Ge3Si (P3m1), P on the Si site (PSi) (site 2 of 2), 12.5% P substitution; HSE06 hybrid DFT (remark: doubtful); net spin moment of the cell 0.000 μB; largest spin moment on one atom 0.000 μB